Simulation summary

Calculations on InOBr (Pmmn, #59) with vdW-DF-cx yield a volume of 22 Å³/atom.